Relaxed structures from a DFT study of the aqueous cleavage of the Ge-O bond of GeH2(GeH3)-OH (a cluster model of germanium) by OH⁻; 3 further explicit waters

They can include metastable forms and fragments. Learned potentials proposed many of the starting structures.

The reactants' complex (2 Ge, 13 H and 5 O atoms, charge -1, singlet), relaxed in B3LYP-D4 in a continuum of water:
20
pbc="F F F"
Ge 2.465 -1.08 0.555
Ge 1.505 0.788 -0.697
O -0.272 0.695 -0.636
O -1.119 -1.754 -0.341
O -1.593 1.637 -2.678
O -1.241 1.593 1.598
O -1.753 -1.069 2.306
H 2.026 -2.434 -0.05
H 4.01 -1.049 0.557
H 1.993 -1.059 2.027
H 1.975 2.137 -0.087
H 1.977 0.747 -2.177
H -0.333 -2.32 -0.393
H -0.767 -0.809 -0.49
H -1.064 1.263 -1.896
H -1.731 0.881 -3.267
H -2.041 2.092 1.378
H -0.865 1.28 0.702
H -1.547 -1.436 1.416
H -1.625 -0.103 2.171

The products' complex (2 Ge, 13 H and 5 O atoms, charge -1, singlet), relaxed in B3LYP-D4 in a continuum of water:
20
pbc="F F F"
Ge 0.497 2.417 -1.173
Ge -0.136 0.145 -1.815
O 1.833 -1.711 0.661
O -0.392 -0.84 -0.354
O 1.565 0.258 2.636
O -1.057 0.622 1.701
O -2.211 -2.705 -0.488
H 0.775 3.316 -2.4
H -0.624 3.09 -0.347
H 1.77 2.408 -0.298
H 0.983 -0.496 -2.682
H -1.439 0.164 -2.662
H 1.666 -2.609 0.981
H 0.953 -1.407 0.241
H 0.637 0.488 2.401
H 1.77 -0.466 2.001
H -0.831 0.066 0.878
H -1.209 1.516 1.36
H -1.516 -1.966 -0.448
H -3.033 -2.288 -0.194

An intermediate (2 Ge, 13 H and 5 O atoms, charge -1, singlet), relaxed in B3LYP-D4 in a continuum of water:
20
pbc="F F F"
Ge -0.156 1.781 0.107
Ge 1.042 -0.093 1.115
O 2.51 -0.022 -0.317
O -1.254 -1.908 -1.656
O 1.102 -0.589 -2.472
O -0.48 -0.443 2.448
O -2.417 -1.11 0.787
H -1.132 1.33 -1.002
H 0.818 2.798 -0.537
H -0.996 2.549 1.158
H 2.045 0.224 2.248
H 0.853 -1.557 0.687
H 1.672 -0.333 -1.679
H -1.581 -1.575 -0.791
H -0.435 -1.401 -1.857
H 0.827 0.254 -2.862
H -0.695 0.36 2.946
H -1.714 -0.827 1.455
H -2.911 -0.3 0.592
H 2.902 0.864 -0.368
